DFT results

Task: estimate the PET-OMAD-S (machine-learned potential) result for La6Ga2NO (space group Fm-3m).
Answer: bulk modulus 65 GPa

Task: estimate the PBEsol result for trigonal AgTlSnF6 (space group P312, no. 149).
Answer: bulk modulus 24 GPa

Task: estimate the SevenNet-l3i5 (machine-learned potential) result for tetragonal Hf2CB (space group I41/amd, no. 141).
Answer: bulk modulus 215 GPa

Task: estimate the Stillinger-Weber (force field) result for ZnHg3Se2STe (space group Pm).
Answer: bulk modulus 58 GPa

Task: estimate the PET-MAD-S 1.6+D3(BJ) (machine-learned potential) result for tetragonal KLi2VSe4 (space group I-42m, no. 121).
Answer: bulk modulus 28 GPa

Task: estimate the PET-OMat-S (machine-learned potential) result for tetragonal Rb2PdH2 (space group I4/mmm, no. 139).
Answer: bulk modulus 14 GPa

Task: estimate the PBEsol result for triclinic Gd5ScTeO12 (space group P1, no. 1).
Answer: bulk modulus 145 GPa

Task: estimate the SevenNet-l3i5 (machine-learned potential) result for cubic Mg3GaO (space group Pm-3m, no. 221).
Answer: bulk modulus 83 GPa

Q: What does PBEsol give for rhombohedral LaAlB2O6 (space group R-3, no. 148)?
A: The bulk modulus is 160 GPa.

Task: estimate the PBEsol result for monoclinic Sc2SnSeS3 (space group Cm, no. 8).
Answer: bulk modulus 52 GPa

Q: What does r2SCAN give for Cu3Au-type TiIr3?
A: The bulk modulus is 321 GPa.

Task: estimate the PBEsol result for rhombohedral BaPdZn2 (space group R3m, no. 160).
Answer: bulk modulus 52 GPa

Q: What does PET-OMAD-S (machine-learned potential) give for Mg3NSb (space group Pm-3m)?
A: The bulk modulus is 84 GPa.

Task: estimate the PET-MAD-S 1.6 (machine-learned potential) result for hexagonal Ru4RhAl (space group P-6m2, no. 187).
Answer: bulk modulus 235 GPa

Task: estimate the PET-OMat-S (machine-learned potential) result for HfV2MoO6 (space group R3).
Answer: bulk modulus 170 GPa

Q: What does PBEsol give for Ti4Ta4CrMo (space group P-1)?
A: The bulk modulus is 171 GPa.

Task: estimate the PET-OMat-S (machine-learned potential) result for Hg3ZnSe2Te2 (space group Pmm2).
Answer: bulk modulus 39 GPa

Q: What does HSE06 give for cubic NbMo2 (space group Fd-3m, no. 227)?
A: The bulk modulus is 246 GPa.

Task: estimate the optPBE-vdW result for Zn6SnO8 (space group Fm-3m).
Answer: bulk modulus 134 GPa

Task: estimate the PET-OMat-S (machine-learned potential) result for hexagonal V4GaSiC2 (space group P-6m2, no. 187).
Answer: bulk modulus 179 GPa

Q: What does PBEsol give for monoclinic BaSr2Mg2As4 (space group C2/m, no. 12)?
A: The bulk modulus is 46 GPa.

Task: estimate the PET-OMat-S (machine-learned potential) result for trigonal NbMoSi2 (space group P3m1, no. 156).
Answer: bulk modulus 169 GPa

Q: What does PET-OMAD-S (machine-learned potential) give for orthorhombic Ni5Al3 (space group Cmmm, no. 65)?
A: The bulk modulus is 172 GPa.

Q: What does BLYP+D3(BJ) give for orthorhombic CaO4Br2 (space group Ccce, no. 68)?
A: The bulk modulus is 38 GPa.

Task: estimate the PET-OMat-S (machine-learned potential) result for rhombohedral Ti4Pt3NiGe4 (space group R3m, no. 160).
Answer: bulk modulus 148 GPa

Task: estimate the PBEsol result for rhombohedral Sn2Ge3 (space group R3m, no. 160).
Answer: bulk modulus 54 GPa

Task: estimate the PBEsol result for SnPb2SiO8 (space group C2/m).
Answer: bulk modulus 167 GPa

Task: estimate the PBEsol result for Ta2VRh (space group P4/mmm).
Answer: bulk modulus 234 GPa

Q: What does PET-MAD-S 1.6 (machine-learned potential) give for orthorhombic Cd2SnS3 (space group Immm, no. 71)?
A: The bulk modulus is 66 GPa.

Task: estimate the PBEsol result for cubic ScPt7 (space group Fm-3m, no. 225).
Answer: bulk modulus 256 GPa

Task: estimate the PBEsol result for tetragonal Mg6LaSc (space group P4/mmm, no. 123).
Answer: bulk modulus 41 GPa

Task: estimate the PET-OMat-S (machine-learned potential) result for monoclinic ZrPtGe (space group P21/m, no. 11).
Answer: bulk modulus 110 GPa